First-principles data

| Crystal | Symmetry | Case | Functional | Remark | Result | experiment |
|---|---|---|---|---|---|---|
| TaNb2TiC4 | P2/m, No. 10 | [010] axis strained uniaxially by +1.2% | PET-MAD-S 1.6 (machine-learned potential) | - | V/N 11 Å3/atom | - |
| W4S3Se2Te3 | Pm, No. 6 | -1.5% biaxial strain parallel to (001) | DFT (LDA) | - | calculated energy gap 0.0 eV | - |
| Pd3Ni3GeSi2 | P-6 | +2.4% biaxial strain in the (0001) plane, other dimensions held | DFT-r2SCAN | - | electronic DOS in a window of about ±0.2 eV centered on the Fermi energy 0.244 states/eV per atom | - |
| Cd2CaSrO4 | P4/mmm, No. 123 | - | MACE-MPA-0 (machine-learned potential) | - | frequency of the lowest Γ-point optical mode (negative values denote imaginary frequencies) -148.7 cm⁻¹ | - |
| Al2AsSb | F-43m, No. 216 | -1.5% biaxial (001) strain at constant perpendicular cell length | DFT-PBE | - | electron effective mass m* 0.12 m_e | - |
| AlGaP2 | P3m1, No. 156 | P3m1 configuration, 25% heteroatomic pairs | PET-OMat-S (machine-learned potential) | - | ΔEf -0.5 eV atom⁻¹ | - |
| Hg2Au2Ca3Sr3 | Amm2, No. 38 | - | PET-OMAD-S (machine-learned potential) | - | compression modulus 32 GPa | - |
| AlInZn3O6 | R3m, No. 160 | [1-100] axis strained uniaxially by -2.4% | PET-OMat-S (machine-learned potential) | - | V/N 12 Å3/atom | - |
| rutile magnesium fluoride | P42/mnm, No. 136 | - | PBE+D4 | - | ΔEf -3.5 eV atom⁻¹ | formation enthalpy = -1124.2 kJ/mol (298 K) |
| In2TeS | P4/mmm, No. 123 | - | DFT-PBE | - | V/N 25 Å3/atom | - |
| YIn4N5 | I4/m | - | DFT-r2SCAN | - | electron effective mass m* 0.13 m_e | - |
| WMoSe3Te | P3m1 | - | r2SCAN+D3(BJ) | - | directional harmonic mean hole mass ⟨1/mh*⟩⁻¹ 1.168 m_e | - |
| NiPt2TiSi4 | Pm, No. 6 | - | DFT-r2SCAN | doubtful: it includes the strain energy of another functional's geometry | ΔEf -0.6 eV atom⁻¹ | - |
| Ga2TeS | P4/mmm, No. 123 | under 1 GPa | PET-OMAD-S (machine-learned potential) | - | V/N 21 Å3/atom | - |
| Ti3SeS2 | P-6m2 | +0.5% uniaxial strain along [0001] | DFT-PBEsol | doubtful | electronic DOS in a window of about ±0.2 eV centered on the Fermi energy 0.222 states/eV per atom | - |
| Si2CGe | Pmn21, No. 31 | +3.6% shear, axes [001] and [010] | rSCAN | - | electronic DOS in a window of about ±0.2 eV centered on the Fermi energy 0.111 states/eV per atom | - |
| ScSbGe2Te2 | P4mm, No. 99 | -0.5% biaxial strain parallel to (001) | DFT-PBEsol | doubtful | electronic DOS in a window of about ±0.2 eV centered on the Fermi energy 0.475 states/eV per atom | - |
| In2AsN | P-4m2, No. 115 | -2% biaxial strain parallel to (001) | PBE+D3(BJ) | doubtful | electronic DOS in a window of about ±0.2 eV centered on the Fermi energy 0.177 states/eV per atom | - |
| half-Heusler hafnium nickel tin | F-43m, No. 216 | - | MS2 | - | frequency of the lowest Γ-point optical mode (negative values denote imaginary frequencies) 176.0 cm⁻¹ | - |
| rock-salt LiCl | Fm-3m | +1% biaxial strain in the (110) plane | DFT-PBEsol | - | frequency of the lowest Γ-point optical mode (negative values denote imaginary frequencies) 186.7 cm⁻¹; direction-averaged optical dielectric constant 3.062; n_avg (long-wavelength limit, mean over directions) 1.750 | unstrained LiCl (Fm-3m): refractive index = 1.662 (at 589 nm, 298 K); unstrained LiCl (NaCl type, Fm-3m): electronic permittivity = 2.7 (infrared reflectivity oscillator fit) |
| Ga2InAlO6 | P-3m1, No. 164 | -0.5% biaxial strain parallel to (0001) | DFT-PBEsol | - | a-axis lattice constant 3.195 Å; length of lattice vector c 12.02 Å; theoretical density 5.893 g/cm3; mean nearest-neighbour (NN) spacing 1.958 Å; shortest Ga nearest-neighbour distance 1.845 Å; d_max from Ga to its first coordination shell 2.000 Å | - |
| SbOCl3 | P42/mnm, No. 136 | under 1.5 GPa | r2SCAN+rVV10 | - | electron effective mass m* 1.32 m_e | - |
| ZrTa4C5 | C2/m | +2.4% biaxial strain in the (001) plane, other dimensions held | DFT-PBEsol | - | electronic DOS in a window of about ±0.2 eV centered on the Fermi energy 0.301 states/eV per atom; strain energy Es 30.60 meV per atom; average in-plane stress (tensile positive) 17.05 GPa | - |
| SnW3S4Te4 | P3m1, No. 156 | - | PBE+D3(BJ) | - | ΔEf -0.3 eV atom⁻¹ | - |